DFT results

formula  system  theory  remark  result
reaction [Co(H2O2)(O2)(H2O)4]⁺(aq) ⇌ [Co(HO2)(O2)(H2O)4](aq) + H⁺(aq)  ligand, in any protonation state: peroxide  ωB97M-V/SMD//B3LYP-D4 with 12 explicit outer waters  this method missed its lab check; the method's mean absolute error on like measurements is 1.6 log units; a ligand is largely a radical, so the oxidation state is only formal  negative base-10 logarithm of the acid dissociation constant at 25 °C 6.8; ΔG° of reaction at 25 °C 39.0 kJ mol⁻¹
the aqueous equilibrium [NbO(O2)(OH)2(H2O)2]⁻ ⇌ [NbO(O2)(OH)3(H2O)]²⁻ + H⁺  ligand, in any protonation state: peroxide  ωB97M-V/SMD//B3LYP-D4 with 12 explicit outer waters  this method missed its lab check; the method's mean absolute error on like measurements is 1.6 log units  negative base-10 logarithm of the acid dissociation constant at 25 °C 9.0; ΔG° of reaction at 25 °C 51.5 kJ mol⁻¹
acid dissociation [VO(H3SiO4)(OH)(H2O)3]⁺ ⇌ [VO(H3SiO4)(OH)2] + 2 H2O + H⁺ in water  ligand, in any protonation state: silicate  r2SCAN-D4/SMD//B3LYP-D4 with 12 explicit outer waters  the same calculation in ωB97M-V/SMD missed its lab check; the method's mean absolute error on like measurements is 2.6 log units  negative base-10 logarithm of the acid dissociation constant at 25 °C -7.7
protolytic equilibrium [Cu(OH)2(H2O)3] ⇌ [Cu(OH)3(H2O)2]⁻ + H⁺ in aqueous medium  -  r2SCAN-D4/SMD//B3LYP-D4 with 12 explicit outer waters  the same calculation in ωB97M-V/SMD missed its lab check; the method's mean absolute error on like measurements is 2.6 log units  negative base-10 logarithm of the acid dissociation constant at 25 °C 7.8
protolytic equilibrium [ReO3Cl(H2O)2] ⇌ [ReO3Cl(OH)(H2O)]⁻ + H⁺ in aqueous medium  -  LC-ωPBE-D3(BJ)/SMD//B3LYP-D4 with no outer waters and a literature proton hydration energy  the same calculation in ωB97M-V/SMD missed its lab check; the method's mean absolute error on like measurements is 4.1 log units  negative base-10 logarithm of the acid dissociation constant at 25 °C 0.9
reaction [CrCl2(H2O)4]⁺(aq) ⇌ [CrCl2(OH)(H2O)3](aq) + H⁺(aq)  -  LC-ωPBE-D3(BJ)/SMD//B3LYP-D4 with no outer waters and a literature proton hydration energy  the same calculation in ωB97M-V/SMD missed its lab check; the method's mean absolute error on like measurements is 4.1 log units  negative base-10 logarithm of the acid dissociation constant at 25 °C 4.0
aqueous equilibrium HF ⇌ F⁻ + H⁺  -  ωB97M-V/SMD//B3LYP-D4 with 12 explicit outer waters  the method's mean absolute error on like measurements is 1.1 log units  negative base-10 logarithm of the acid dissociation constant at 25 °C 1.9; ΔG° of reaction at 25 °C 11.0 kJ mol⁻¹
reaction [PdCl(H2O)3]⁺(aq) ⇌ [PdCl(OH)(H2O)2](aq) + H⁺(aq)  -  DLPNO-CCSD(T)/CBS//B3LYP-D4 plus ωB97M-V/SMD solvation with no outer waters and a literature proton hydration energy  the same calculation in ωB97M-V/SMD missed its lab check; the method's mean absolute error on like measurements is 4.4 log units  negative base-10 logarithm of the acid dissociation constant at 25 °C 1.5
the aqueous equilibrium [FeF3(H2O)2]⁻ ⇌ [FeF3(OH)]²⁻ + H2O + H⁺  -  ωB97M-V/C-PCM//B3LYP-D4 with no outer waters and a literature proton hydration energy  the same calculation in ωB97M-V/SMD missed its lab check  negative base-10 logarithm of the acid dissociation constant at 25 °C 14.9
acid dissociation [ZnCl(H2O)5]⁺ ⇌ [ZnCl(OH)(H2O)2] + 2 H2O + H⁺ in water  -  DLPNO-CCSD(T)/CBS//B3LYP-D4 plus ωB97M-V/SMD solvation with no outer waters and a literature proton hydration energy  the same calculation in ωB97M-V/SMD missed its lab check; the method's mean absolute error on like measurements is 4.4 log units  negative base-10 logarithm of the acid dissociation constant at 25 °C 4.2
the aqueous equilibrium [Ge(OH)3(H2O)2]⁺ ⇌ [Ge(OH)4] + H2O + H⁺  -  r2SCAN-D4/SMD//B3LYP-D4 with 12 explicit outer waters  the same calculation in ωB97M-V/SMD missed its lab check; the method's mean absolute error on like measurements is 2.6 log units  negative base-10 logarithm of the acid dissociation constant at 25 °C -0.9
ionization equilibrium C3H7NO2S ⇌ H⁺ + C3H6NO2S⁻ (aqueous)  ligand, in any protonation state: L-cysteinate  LC-ωPBE-D3(BJ)/SMD//B3LYP-D4 with no outer waters and a literature proton hydration energy  the same calculation in ωB97M-V/SMD missed its lab check; the method's mean absolute error on like measurements is 3.8 log units  negative base-10 logarithm of the acid dissociation constant at 25 °C 12.0
ionization equilibrium NH2OH ⇌ H⁺ + NH2O⁻ (aqueous)  ligand, in any protonation state: hydroxylamine  PBE0-D3(BJ)/SMD//B3LYP-D4 with no outer waters and a literature proton hydration energy  the same calculation in ωB97M-V/SMD missed its lab check; the method's mean absolute error on like measurements is 3.8 log units  negative base-10 logarithm of the acid dissociation constant at 25 °C 27.1
formation of [AgCl(OH)]⁻ from [AgCl(H2O)3] in aqueous solution with release of 2 H2O and one H⁺  -  r2SCAN-D4/SMD//B3LYP-D4 with 12 explicit outer waters  the same calculation in ωB97M-V/SMD missed its lab check; the method's mean absolute error on like measurements is 2.6 log units  negative base-10 logarithm of the acid dissociation constant at 25 °C 7.8
the aqueous equilibrium [Cd(C3H4N2)(H2O)5]²⁺ ⇌ [Cd(C3H4N2)(OH)(H2O)4]⁺ + H⁺  ligand, in any protonation state: imidazole  PBE0-D3(BJ)/SMD//B3LYP-D4 with 12 explicit outer waters  the same calculation in ωB97M-V/SMD missed its lab check; the method's mean absolute error on like measurements is 2.2 log units  negative base-10 logarithm of the acid dissociation constant at 25 °C 7.5
reaction [Sc(OH)2(H2O)4]⁺(aq) ⇌ [Sc(OH)3(H2O)3](aq) + H⁺(aq)  -  DLPNO-CCSD(T)/CBS//B3LYP-D4 plus ωB97M-V/SMD solvation with no outer waters and a literature proton hydration energy  the same calculation in ωB97M-V/SMD missed its lab check; the method's mean absolute error on like measurements is 4.4 log units; a structure keeps a stray imaginary mode  negative base-10 logarithm of the acid dissociation constant at 25 °C 8.6